Calculated properties

## tetragonal NaTaO3 (space group P4/mbm)
r2SCAN+rVV10 results
energy separation to the next conduction band at the CBM: 0.00 eV
minimum VB1–VB2 splitting over states near the VBM: 0.00 eV
m$_{h}$* along the lightest direction: 1.10 m0
m$_{h}$* along the heaviest direction: 2.73 m0
splitting between the spin-up and spin-down valence band maxima: 0.00 eV
splitting between the top two valence bands at the VBM: 0.00 eV

## CdZr(AsO$_{4}$)$_{2}$ (space group C2/m)
r2SCAN+rVV10 results
energy separation to the next conduction band at the CBM: 0.85 eV
minimum VB1–VB2 splitting over states near the VBM: 0.41 eV
m$_{h}$* along the lightest direction: 1.18 m0
m$_{h}$* along the heaviest direction: 36.21 m0
splitting between the spin-up and spin-down valence band maxima: 0.00 eV
splitting between the top two valence bands at the VBM: 0.96 eV

## Ga$_{2}$SiSe (space group I-42d)
r²SCAN results
energy separation to the next conduction band at the CBM: 0.03 eV
minimum VB1–VB2 splitting over states near the VBM: 0.00 eV
m$_{h}$* along the lightest direction: 0.45 m0
m$_{h}$* along the heaviest direction: 0.55 m0
splitting between the spin-up and spin-down valence band maxima: 0.00 eV
splitting between the top two valence bands at the VBM: 0.00 eV

## Ga$_{4}$SnS$_{4}$ (space group Pa-3)
r²SCAN results
energy separation to the next conduction band at the CBM: 0.41 eV
minimum VB1–VB2 splitting over states near the VBM: 0.00 eV
m$_{h}$* along the lightest direction: 1.16 m0
m$_{h}$* along the heaviest direction: 1.16 m0
splitting between the spin-up and spin-down valence band maxima: 0.00 eV
splitting between the top two valence bands at the VBM: 0.00 eV

## Be$_{2}$Sn$_{2}$As$_{3}$P (space group C2)
r2SCAN+rVV10 results
energy separation to the next conduction band at the CBM: 0.62 eV
minimum VB1–VB2 splitting over states near the VBM: 0.01 eV
m$_{h}$* along the lightest direction: 0.23 m0
m$_{h}$* along the heaviest direction: 0.67 m0
splitting between the spin-up and spin-down valence band maxima: 0.00 eV
splitting between the top two valence bands at the VBM: 0.01 eV

## Ba$_{2}$MgZr$_{3}$O$_{9}$ (space group P4/mmm)
r2SCAN+rVV10 results
energy separation to the next conduction band at the CBM: 0.58 eV
minimum VB1–VB2 splitting over states near the VBM: 0.00 eV
m$_{h}$* along the lightest direction: 2.29 m0
m$_{h}$* along the heaviest direction: 2.32 m0
splitting between the spin-up and spin-down valence band maxima: 0.00 eV
splitting between the top two valence bands at the VBM: 0.00 eV

## RbBiSiS$_{4}$ (space group P2$_{1}$/c)
r²SCAN results
energy separation to the next conduction band at the CBM: 0.11 eV
minimum VB1–VB2 splitting over states near the VBM: 0.00 eV
m$_{h}$* along the lightest direction: 1.27 m0
m$_{h}$* along the heaviest direction: 7.47 m0
splitting between the spin-up and spin-down valence band maxima: 0.00 eV
splitting between the top two valence bands at the VBM: 0.10 eV

## CuAl$_{3}$P$_{2}$Se$_{2}$ (space group P-4m2)
r2SCAN+rVV10 results
energy separation to the next conduction band at the CBM: 0.65 eV
minimum VB1–VB2 splitting over states near the VBM: 0.00 eV
m$_{h}$* along the lightest direction: 0.94 m0
m$_{h}$* along the heaviest direction: 3.80 m0
splitting between the spin-up and spin-down valence band maxima: 0.00 eV
splitting between the top two valence bands at the VBM: 0.00 eV

## NaAlP2S6 (space group Fdd2)
r²SCAN results
energy separation to the next conduction band at the CBM: 0.91 eV
minimum VB1–VB2 splitting over states near the VBM: 0.00 eV
m$_{h}$* along the lightest direction: 2.31 m0
m$_{h}$* along the heaviest direction: 6.11 m0
splitting between the spin-up and spin-down valence band maxima: 0.00 eV
splitting between the top two valence bands at the VBM: 0.21 eV

## Nb$_{2}$MoO$_{6}$ (space group P4$_{2}$/mnm)
r2SCAN+rVV10 results
energy separation to the next conduction band at the CBM: 0.97 eV
minimum VB1–VB2 splitting over states near the VBM: 0.53 eV
m$_{h}$* along the lightest direction: 0.93 m0
m$_{h}$* along the heaviest direction: 4.13 m0
splitting between the spin-up and spin-down valence band maxima: 0.00 eV
splitting between the top two valence bands at the VBM: 0.64 eV

## ilmenite-type magnesium metastannate
r2SCAN+rVV10 results
energy separation to the next conduction band at the CBM: 3.30 eV
minimum VB1–VB2 splitting over states near the VBM: 0.01 eV
m$_{h}$* along the lightest direction: 2.46 m0
m$_{h}$* along the heaviest direction: 3.18 m0
splitting between the spin-up and spin-down valence band maxima: 0.00 eV
splitting between the top two valence bands at the VBM: 0.17 eV

## TlCr$_{3}$S$_{5}$ (space group C2/m)
r2SCAN+rVV10 results
energy separation to the next conduction band at the CBM: 0.28 eV
minimum VB1–VB2 splitting over states near the VBM: 0.41 eV
m$_{h}$* along the lightest direction: 0.69 m0
m$_{h}$* along the heaviest direction: 2.74 m0
splitting between the spin-up and spin-down valence band maxima: 0.43 eV
splitting between the top two valence bands at the VBM: 0.58 eV

## CuAlTeSe (space group Cc)
r2SCAN+rVV10 results
energy separation to the next conduction band at the CBM: 0.29 eV
minimum VB1–VB2 splitting over states near the VBM: 0.08 eV
m$_{h}$* along the lightest direction: 0.29 m0
m$_{h}$* along the heaviest direction: 1.56 m0
splitting between the spin-up and spin-down valence band maxima: 0.00 eV
splitting between the top two valence bands at the VBM: 0.16 eV

## LiNbO3-type zinc metastannate (space group R3c)
r2SCAN+rVV10 results
energy separation to the next conduction band at the CBM: 4.48 eV
minimum VB1–VB2 splitting over states near the VBM: 0.00 eV
m$_{h}$* along the lightest direction: 2.76 m0
m$_{h}$* along the heaviest direction: 6.23 m0
splitting between the spin-up and spin-down valence band maxima: 0.00 eV
splitting between the top two valence bands at the VBM: 0.00 eV

## Mg2ZnO3 (space group I4/mmm)
r²SCAN results
energy separation to the next conduction band at the CBM: 4.70 eV
minimum VB1–VB2 splitting over states near the VBM: 0.46 eV
m$_{h}$* along the lightest direction: 0.59 m0
splitting between the spin-up and spin-down valence band maxima: 0.00 eV
splitting between the top two valence bands at the VBM: 0.65 eV

## α-aluminum oxide hydroxide
r2SCAN+rVV10 results
energy separation to the next conduction band at the CBM: 2.53 eV
minimum VB1–VB2 splitting over states near the VBM: 0.11 eV
m$_{h}$* along the lightest direction: 1.87 m0
m$_{h}$* along the heaviest direction: 5.41 m0
splitting between the spin-up and spin-down valence band maxima: 0.00 eV
splitting between the top two valence bands at the VBM: 0.25 eV

## Li$_{2}$CdSnS$_{4}$ (space group Pmn2$_{1}$)
r2SCAN+rVV10 results
energy separation to the next conduction band at the CBM: 0.64 eV
minimum VB1–VB2 splitting over states near the VBM: 0.00 eV
m$_{h}$* along the lightest direction: 1.21 m0
m$_{h}$* along the heaviest direction: 2.18 m0
splitting between the spin-up and spin-down valence band maxima: 0.00 eV
splitting between the top two valence bands at the VBM: 0.04 eV

## Zn$_{3}$BeO$_{4}$ (space group I-42m)
r2SCAN+rVV10 results
energy separation to the next conduction band at the CBM: 3.98 eV
minimum VB1–VB2 splitting over states near the VBM: 0.00 eV
m$_{h}$* along the lightest direction: 1.60 m0
m$_{h}$* along the heaviest direction: 1.72 m0
splitting between the spin-up and spin-down valence band maxima: 0.00 eV
splitting between the top two valence bands at the VBM: 0.00 eV